With dielectric-dependent r2SCAN hybrid on r2SCAN geometries, we obtain for Li interstitial at the C-core Lomer dislocation in silicon carbide (SiC) in #216 (Burgers vector 1/2⟨110⟩, line along ⟨110⟩, glide plane (001), core structure: 5/7 ring, one defect per 12.3 Å of line) (remark: the same calculation in r2SCAN missed its lab check in Si; the crystal between the cell's cores is strongly sheared) a binding energy to the dislocation in charge state +1 (positive = attractive) of 1.50 eV.

With dielectric-dependent r2SCAN hybrid on r2SCAN geometries, we obtain for Mn on Si's site at the Frank partial of interstitial type in Si in Fd-3m (Burgers vector 1/3⟨111⟩, line along ⟨110⟩, fault plane (111), core structure: 5/7 ring, with every atom fourfold, one defect per 15.4 Å of line) (remark: the same calculation in r2SCAN missed its lab check) a binding energy to the dislocation in charge state 0 (positive = attractive) of 1.97 eV.

Calculations on the Ga vacancy at the Ga-core Lomer dislocation in gallium(III) arsenide (GaAs) in #216 (Burgers vector 1/2⟨110⟩, line along ⟨110⟩, glide plane (001), core structure: 5/7 ring, one defect per 16.0 Å of line) with r²SCAN (remark: this method missed its lab check in Si; may be much too strong, as the cell's other dislocations add to the shear; the crystal between the cell's cores is strongly sheared; a neighbour fills the vacancy at the core or in the bulk) yield a binding energy to the dislocation in charge state 0 (positive = attractive) of 1.28 eV.

Calculations on Au solute substituting for Ta at the 71° mixed dislocation with Burgers vector 1/2⟨111⟩ in tantalum metal (Ta) in #229 (Burgers vector 1/2⟨111⟩, line along ⟨111⟩, glide plane (110), one defect per 8.5 Å of line) with RPBE on PBEsol geometries (remark: the same calculation in r2SCAN missed its lab check) yield a defect–dislocation interaction energy, with attraction counted as positive of 0.20 eV.

Calculations on the Al vacancy at the As-core 90° Shockley partial in aluminum arsenide (AlAs) in #216 (Burgers vector 1/6⟨112⟩, line along ⟨110⟩, glide plane (111), core structure: glide set, with the double-period reconstruction, one defect per 16.1 Å of line) with HSE06 on r2SCAN geometries (remark: the same calculation in r2SCAN missed its lab check in Si; includes the potential of a charged line, which depends on the cell) yield a defect–dislocation interaction energy at EF = Eg/2 above the VBM, attraction counted as positive, charge -3 at the core and -2 in bulk of 1.94 eV and a binding energy to the dislocation in charge state -3 (positive = attractive) of 2.27 eV.

Calculations on substitutional Cd on the Ga site at the Ga-core 90° Shockley partial in gallium antimonide (GaSb) in #216 (Burgers vector 1/6⟨112⟩, line along ⟨110⟩, glide plane (111), core structure: glide set, with the double-period reconstruction, one defect per 17.3 Å of line) with dielectric-dependent r2SCAN hybrid on r2SCAN geometries (remark: the same calculation in r2SCAN missed its lab check in Si; includes the potential of a charged line, which depends on the cell; an electronic state is unsure) yield a binding energy to the dislocation in charge state -1 (positive = attractive) of 0.17 eV.

Calculations on substitutional Ti on the In site at the In-core 30° Shockley partial in indium(III) phosphide (InP) in #216 (Burgers vector 1/6⟨112⟩, line along ⟨110⟩, glide plane (111), core structure: glide set, with its core atoms paired along the line, one defect per 16.7 Å of line) with dielectric-dependent r2SCAN hybrid on r2SCAN geometries (remark: the same calculation in r2SCAN missed its lab check in Si) yield a binding energy to the dislocation in charge state 0 (positive = attractive) of 0.24 eV.

Calculations on a missing gallium atom in the gallium-terminated core of the 30° Shockley partial in gallium(III) phosphide (GaP) in #216 (Burgers vector 1/6⟨112⟩, line along ⟨110⟩, glide plane (111), core structure: glide set, with its core atoms paired along the line, one defect per 15.4 Å of line) with r²SCAN (remark: this method missed its lab check in Si; includes the potential of a charged line, which depends on the cell) yield a defect–dislocation interaction energy at EF = Eg/2 above the VBM, attraction counted as positive, charge -1 at the core and -2 in bulk of 1.79 eV, a binding energy to the dislocation in charge state +2 (positive = attractive) of 2.31 eV, a binding energy to the dislocation in charge state +1 (positive = attractive) of 1.79 eV and a binding energy to the dislocation in charge state -1 (positive = attractive) of 2.13 eV.